Simulation summary

aqueous species Cr(C6H4O2)2(H2O)2⁻, octahedral, quartet, ligand bound by 4 phenolic O; ligand, in any protonation state: catecholate
functional: B3LYP-D4/C-PCM with no outer waters
shortest bond length from Cr to the ligand's phenolic O: 1.938 Å
longest bond length from Cr to the ligand's phenolic O: 1.962 Å
shortest Cr–O(aqua) bond length: 2.112 Å
longest Cr–O(H2O) bond: 2.121 Å